First-principles data

Compound	Symmetry	Theory	Formation energy from the elements [eV/atom]	observed
tetragonal LiYMn2Si2	P4mm, #99	r2SCAN	-0.4	-
tetragonal YMnSi	P4/nmm, #129	r2SCAN	-0.7	-
tetragonal Mn4Ni5Be	P4/mmm, #123	r2SCAN	-0.3	-
monoclinic Mn6NiZnSn	Cm, #8	r2SCAN	-0.1	-
Ta3Ni5Si	P63/mcm	r2SCAN	-0.4	-
tetragonal BaLaMgO2(BO3)	P4bm, #100	r2SCAN	-3.2	-
rhombohedral Co7Si3	R-3m, #166	r2SCAN	-0.3	-
MnAs	P63/mmc	r2SCAN	-0.4	MnAs (kaneite, P63/mmc): formation enthalpy = -57.3 kJ/mol (single crystal, 298.15 K)